First-principles data

At the r²SCAN level, a substitutional chlorine impurity at the nitrogen site (Cl_N) (site 1 of 3) in trigonal HfZrCN (P3m1) (site fraction 1/9) (remark: doubtful) shows a substitution energy of 3.75 eV.

At the PET-OMat-S (machine-learned potential) level, a substitutional copper impurity at the magnesium site (Cu_Mg) in tetragonal Mg2AuAg (P4/mmm) (site fraction 1/16) shows a substitution energy of 0.91 eV.

According to HSE06, Fe substituting for Ga in chalcopyrite CuGaS2 (I-42d) (1 in 8) (remark: doubtful: it includes the strain energy of another functional's geometry) has a substitution energy of 0.75 eV.

According to LDA, a substitutional chlorine impurity at the tellurium site (Cl_Te) (site 3 of 3) in trigonal GeBi4STe6 (P-3m1) (site fraction 1/18) has a substitution energy of -0.49 eV.

At the SG4 level, a substitutional zirconium impurity at the bismuth site (Zr_Bi) in tetradymite-type Bi2Te2Se (site fraction 1/14) (remark: doubtful: it includes the strain energy of another functional's geometry) shows a substitution energy of -1.49 eV.

At the PBEsol level, a substitutional boron impurity at the aluminum site (B_Al) in orthorhombic YAlO3 (Pnma) (site fraction 1/8) shows a substitution energy of 3.46 eV.

According to r2SCAN+SOC, B substituting for C (next to 4 Ge) in Ge6Si5C3 (Cm) (1 in 6) (remark: doubtful: it includes the strain energy of another functional's geometry) has a substitution energy of -1.04 eV.

At the r²SCAN level, a substitutional ruthenium impurity at the silver site (Ru_Ag) in L12 Ag3In (site fraction 1/24) (remark: doubtful) shows a substitution energy of 1.00 eV.

According to PBEsol, a substitutional aluminum impurity at the germanium site (Al_Ge) (4-fold site) in orthorhombic ordered LaZn2Sn0.5Ge1.5 (C222) (site fraction 1/9) has a substitution energy of -0.16 eV.

At the PBEsol+D3(BJ) level, C substituting for N (5-fold site) in Li4Sr3Ge2N6 (C2/m) (1 in 18) (remark: doubtful: it includes the strain energy of another functional's geometry) shows a substitution energy of 3.42 eV.

According to HSE06, a substitutional silver impurity at the rhodium site (Ag_Rh) (site 1 of 2) in monoclinic Rh3Ni2CuAl6 (C2/m) (site fraction 1/9) has a substitution energy of 2.89 eV.

At the MACE-MPA-0 (machine-learned potential) level, Mn substituting for Si in tetragonal SiS2 (I-42d) (1 in 8) shows a substitution energy of 1.48 eV.

According to PBEsol, a substitutional carbon impurity at the sulfur site (C_S) in rhombohedral Y8BTe4S3 (R-3m) (site fraction 1/6) has a substitution energy of 3.43 eV.

According to vdW-DF3-opt1, a substitutional bismuth impurity at the platinum site (Bi_Pt) (site 3 of 3) in tetragonal Pt3Al (P4/mbm) (site fraction 1/24) (remark: doubtful: it includes the strain energy of another functional's geometry) has a substitution energy of 1.39 eV.

At the PBEsol level, a substitutional germanium impurity at the indium site (Ge_In) in a sheet of InS (site fraction 1/18) shows a substitution energy of 1.43 eV.

At the PBEsol level, Pb substituting for Ga in chalcopyrite CuGaTe2 (I-42d) (1 in 8) shows a substitution energy of 1.10 eV.

According to r2SCAN+rVV10, a substitutional palladium impurity at the nickel site (Pd_Ni) (site 3 of 3) in orthorhombic MoNi5 (Cmmm) (site fraction 1/30) (remark: doubtful: it includes the strain energy of another functional's geometry) has a substitution energy of 0.14 eV.

At the r²SCAN level, a substitutional strontium impurity at the barium site (Sr_Ba) (site 2 of 3) in tetragonal Ba3LaTi4O12 (P4/mmm) (site fraction 1/6) shows a substitution energy of -0.34 eV.

At the r2SCAN+D3(BJ) level, a substitutional germanium impurity at the nitrogen site (Ge_N) (4-fold site) in monoclinic N2H3I3 (P2_1/m) (site fraction 1/8) (remark: doubtful) shows a substitution energy of -2.52 eV.

At the HSE06 level, Y substituting for Hf in tetragonal SrHfO3 (I4/mcm) (1 in 6) (remark: doubtful: it includes the strain energy of another functional's geometry) shows a substitution energy of 4.18 eV.

At the HSE06 level, a substitutional arsenic impurity at the sulfur site (As_S) (site 2 of 6) in rhombohedral Cd7S6Se (R3m) (site fraction 1/18) (remark: doubtful: it includes the strain energy of another functional's geometry) shows a substitution energy of 2.69 eV.

According to SevenNet-0 (machine-learned potential), Pb substituting for Mo (next to 6 Mo and 2 Ta) in TaMo8 (I4/mmm) (1 in 24) has a substitution energy of 2.14 eV.

According to r²SCAN, Pb substituting for Sb in Nb3Sb2Te5 (I-43m) (1 in 8) has a substitution energy of 0.99 eV.

According to HSE06, a substitutional nickel impurity at the platinum site (Ni_Pt) (8-fold site) in tetragonal YPt3As (I4mm) (site fraction 1/15) has a substitution energy of 0.55 eV.

At the PBEsol level, a substitutional tungsten impurity at the bismuth site (W_Bi) in tetragonal Cu3BiSe4 (I-42m) (site fraction 1/4) shows a substitution energy of 0.79 eV.

At the SevenNet-l3i5 (machine-learned potential) level, N substituting for O (site 8 of 9) in Al2O3 (Pm) (1 in 18) shows a substitution energy of 5.53 eV.

At the HSE06 level, a substitutional gallium impurity at the tin site (Ga_Sn) in monoclinic ordered Sn0.25Ge0.75O2 (P2/m) (site fraction 1/4) (remark: doubtful: it includes the strain energy of another functional's geometry) shows a substitution energy of 1.67 eV.

According to r²SCAN, a substitutional copper impurity at the nickel site (Cu_Ni) (next to 4 Fe, 5 Ni and 3 Pt) in monoclinic Fe3Co2Pt3Ni4 (Pm) (site fraction 1/8) has a substitution energy of 0.30 eV.

According to mBEEF, Zn substituting for Al in LiAlTe2 (I-42d) (1 in 10) (remark: doubtful: it includes the strain energy of another functional's geometry) has a substitution energy of 1.68 eV.

At the r²SCAN level, a substitutional manganese impurity at the nickel site (Mn_Ni) in tetragonal Rh3NiZn4 (P4/mmm) (site fraction 1/4) shows a substitution energy of 0.07 eV.

According to HSE06, Ir substituting for As in CaIn2As2O7 (R32) (1 in 6) (remark: doubtful: it includes the strain energy of another functional's geometry) has a substitution energy of 4.35 eV.

At the BEEF-vdW level, a substitutional arsenic impurity at the chromium site (As_Cr) in L12 CrPt3 (site fraction 1/8) (remark: doubtful: it includes the strain energy of another functional's geometry) shows a substitution energy of 1.03 eV.